compound  symmetry  theory  remark  result
InAl4As4Sb  R3m  DFT (LDA)  -  hole effective mass (harmonic mean over directions) 0.218 m₀; shear modulus (VRH average) 36.52 GPa; Young's modulus (Voigt–Reuss–Hill average) 92.61 GPa; elastic tensor component C11 121.5 GPa; elastic tensor component C12 41.50 GPa
LiHfRhSi  F-43m  DFT (LDA)  -  hole effective mass (harmonic mean over directions) 0.918 m₀; shear modulus (VRH average) 81.97 GPa; Young's modulus (Voigt–Reuss–Hill average) 212.2 GPa; elastic tensor component C11 239.3 GPa; elastic tensor component C12 138.6 GPa
Rb3KS2  P-4m2  SCAN+rVV10  -  hole effective mass (harmonic mean over directions) 2.666 m₀
Sr2PbS3  P-3m1  DFT-r2SCAN  -  hole effective mass (harmonic mean over directions) 0.506 m₀
Cs2Li4BrCl5  I-42m  DFT (LDA)  -  hole effective mass (harmonic mean over directions) 1.370 m₀; energy relative to the composition-weighted average of CsLi2Br3 and CsLi2Cl3 in their P-4m2 forms 6.948 meV/atom
NaSnAlF6  P1  DFT-PBEsol  -  hole effective mass (harmonic mean over directions) 2.250 m₀; shear modulus (VRH average) 11.92 GPa; Young's modulus (Voigt–Reuss–Hill average) 30.10 GPa; ν (Hill average) 0.262; longitudinal wave speed cL in a polycrystal 3.196 km/s
CsTlIn2Br4  P2/m  WC  doubtful  hole effective mass (harmonic mean over directions) 1.171 m₀
NbCoPb  F-43m  DFT-PBEsol  doubtful  hole effective mass (harmonic mean over directions) 1.273 m₀
Cu2CdSnTeS3  Cm  r2SCAN+D3(BJ)  doubtful: the gap is so narrow that the bands may be inverted  hole effective mass (harmonic mean over directions) 0.205 m₀
Sr2Se3S3  P1  DFT-r2SCAN  -  hole effective mass (harmonic mean over directions) 0.802 m₀; highest zone-center phonon frequency of the computed cell 374.2 cm⁻¹; energy relative to the composition-weighted average of SrSe3 and SrS3 in their Pc forms 1.668 meV/atom
NaPS2  Cc  DFT-r2SCAN  -  hole effective mass (harmonic mean over directions) 1.129 m₀; highest zone-center phonon frequency of the computed cell 533.0 cm⁻¹
Mg4ZnCdO6  C2/m  OFR2  -  hole effective mass (harmonic mean over directions) 1.437 m₀; energy relative to the composition-weighted average of Mg2CdO3 and Mg2ZnO3 in their Immm forms 7.600 meV/atom
K4AgCl5  R-3m  PBEsol+D3  -  hole effective mass (harmonic mean over directions) 2.054 m₀
YSbO4  Cmmm  DFT-r2SCAN  -  hole effective mass (harmonic mean over directions) 1.995 m₀; shear modulus (VRH average) 81.27 GPa; Young's modulus (Voigt–Reuss–Hill average) 211.1 GPa; ν (Hill average) 0.299; longitudinal wave speed cL in a polycrystal 7.041 km/s
AlB2P2Sb  P3m1  DFT-r2SCAN  -  hole effective mass (harmonic mean over directions) 0.277 m₀
LiAgGa2Se4  I-42m  r2SCAN+D3(BJ)  doubtful  hole effective mass (harmonic mean over directions) 0.445 m₀
GaVO4  Cmcm  r2SCAN+D3(BJ)-ATM  -  hole effective mass (harmonic mean over directions) 1.772 m₀; highest zone-center phonon frequency of the computed cell 964.8 cm⁻¹
BaTiP2O8  P-3m1  BEEF-vdW  doubtful  hole effective mass (harmonic mean over directions) 3.176 m₀
LuAuOSe  Cmme  rev-vdW-DF2  -  hole effective mass (harmonic mean over directions) 0.273 m₀
LiAgHgSiSe3Te  P1  DFT-r2SCAN  -  hole effective mass (harmonic mean over directions) 0.863 m₀; highest zone-center phonon frequency of the computed cell 413.2 cm⁻¹; energy relative to the composition-weighted average of Ag2HgSiSe3Te and Li2HgSiSe3Te in their Cm forms -1.679 meV/atom
RaAuSeF  P4/nmm  DFT-r2SCAN  -  hole effective mass (harmonic mean over directions) 0.493 m₀
NaCu2PSe4  I-42m  DFT-r2SCAN  -  hole effective mass (harmonic mean over directions) 0.764 m₀; highest zone-center phonon frequency of the computed cell 383.6 cm⁻¹
Mg2SeBr2  P-3m1  TM  -  hole effective mass (harmonic mean over directions) 0.555 m₀
CaCdO2  R-3m  HLE16  -  hole effective mass (harmonic mean over directions) 1.099 m₀